Computed values

amorphous In2O3, O atom (bonded to 4 In at 2.17 to 2.32 Å), defect-free, quenched sample 5 by LAK on r2SCAN geometries (remark: such values missed their lab check; a learned potential made the glass) -> NQCC C_Q for ¹⁷O 1.78 MHz
amorphous mixed oxide of indium, gallium and zinc in the atomic proportions 2:3:1, O atom (bonded to 2 Ga and 2 Zn; 2.75 Å from the defect) at an O vacancy (charge +2; the missing O was bonded to 1 In and 2 Ga; nearest metals Ga at 2.2 Å, In at 2.2 Å, Ga at 2.8 Å, Zn at 3.0 Å and In at 3.1 Å) by LAK on r2SCAN geometries (remark: such values missed their lab check; a learned potential made the glass) -> NQCC C_Q for ¹⁷O -2.39 MHz
amorphous In-Ga oxide (In:Ga = 2:1), O atom (bonded to 3 In; 3.51 Å from the defect) at an O vacancy (charge +2; the missing O was bonded to 2 In and 1 Ga; nearest metals Ga at 2.1 Å, In at 2.3 Å, In at 2.4 Å, In at 3.4 Å and In at 3.6 Å) by r2SCAN meta-GGA (remark: such values missed their lab check; a learned potential made the glass) -> NQCC C_Q for ¹⁷O 4.58 MHz, quadrupole asymmetry parameter η 0.63
amorphous mixed oxide of indium, gallium and zinc in the atomic proportions 2:1:2, O atom (bonded to 2 Ga and 1 Zn; 3.01 Å from the defect) at interstitial H (charge -1; as H on metal; nearest metals Zn at 1.6 Å, In at 1.9 Å, Ga at 3.4 Å, Zn at 3.5 Å and Zn at 3.5 Å) by LAK on r2SCAN geometries (remark: such values missed their lab check; a learned potential made the glass; usually not the lowest form at this charge) -> NQCC C_Q for ¹⁷O 4.43 MHz